Simulation summary

| Formula | Space group | System | Method | Remark | Result |
|---|---|---|---|---|---|
| Ag2As3Sr3 | Cmcm | - | r2SCAN | - | theoretical density 5.41 g/cc; cohesive energy (E_coh) 3.43 eV atom⁻¹; total DOS at the Fermi energy 0.311 per eV per atom |
| HoPSe4 | P-1 | - | HSE06 | 4f levels left out | calculated band gap 2.0 eV |
| GdAlO3 perovskite | Pnma | - | r2SCAN | - | total magnetic moment per atom 0.0 Bohr magnetons per atom |
| Al3Ba20Ca20Mg18P39 | Cm | - | LAK | - | theoretical density 3.27 g/cc; formation energy with respect to competing phases 29 meV atom⁻¹ |
| As6Ir7Sc4 | Im-3m | - | revTPSS | - | cell volume per atom 16 Å³/atom |
| B4CCsN3 | P63/mmc | - | r2SCAN | - | total magnetic moment per atom 0.0 Bohr magnetons per atom |
| Cs3RbTlAl3S8 | C2 | Be on Al's site | derived from HSE06, and from the study of a defect (r2SCAN, against HSE06's band edges, with one trapped carrier's self-interaction removed) | - | impurity acceptor level depth, measured from the closest band edge 1.43 eV |
| Zr2TiNi2 | Pnnm | interstitial N | r2SCAN | - | Eb of one added N atom 4.39 eV; ΔV_rel(N_i) 0.9 Å^3; N-induced change in net cell magnetic moment (one atom added) 0.00 μB |